Computed values

formula, symmetry, method, remark, result
BN, F-43m, rev-vdW-DF2, -, ΔE relative to P63/mmc -7.99 meV atom⁻¹
nickel monoantimonide, F-43m, AM05, doubtful: it includes the strain energy of another functional's geometry, ΔE relative to P63/mmc 564.5 meV atom⁻¹
gallium monotelluride, R3m, rev-vdW-DF2, -, ΔE relative to P63/mmc -1.94 meV atom⁻¹
boron monophosphide, Fmm2, rev-vdW-DF2, -, ΔE relative to P63/mmc 10.27 meV atom⁻¹
cupric selenide, P4/nmm, PBEsol+D3(BJ), doubtful: it includes the strain energy of another functional's geometry, ΔE relative to P63/mmc -9.52 meV atom⁻¹
Ti3Ga, Fm-3m, DFT-PBEsol, -, ΔE relative to P63/mmc 136.2 meV atom⁻¹; Poisson's ratio (Hill) 0.369
iron monoselenide, P63mc, DFT-r2SCAN, not the ground state; doubtful: it includes the strain energy of another functional's geometry, ΔE relative to P63/mmc -52.02 meV atom⁻¹
Cu3Au-type MnZn3, -, DFT-PBEsol, not the ground state; doubtful: it includes the strain energy of another functional's geometry, ΔE relative to P63/mmc -19.62 meV atom⁻¹